DFT results

Si<sub>40</sub>O<sub>40</sub>N<sub>18</sub>C<sub>10</sub>H<sub>14</sub> model of amorphous SiOCN with 11 at.% hydrogen, reaction Si-O + CH3OH → Si-OCH3 + H-O of one molecule with one Si-O bond, local geometry of one site selected for a low transition state: Si–O 1.63 Å, Si–O–Si 144°, 4 O nearest neighbours at the attacked Si, 2 Si at the leaving O
functional: r²SCAN on r²SCAN+rVV10 geometries
remark: the same calculation in r2SCAN+rVV10 missed its lab check on reaction energies; the glass is a bond-switching model
reaction energy ΔE referenced to the isolated molecule and the bare glass, negative if favorable: -0.46 eV

wurtzite GaN (P63mc), Sr on Ga's site, charge +1, spin 1, about Cs symmetry, nucleus: Sr with 5 N at 2.30 to 3.00 Å, part of the defect, 2.34 Å from the atom with the most spin
functional: r²SCAN on HSE06 geometries
local spin population from Voronoi analysis: 0.087 electrons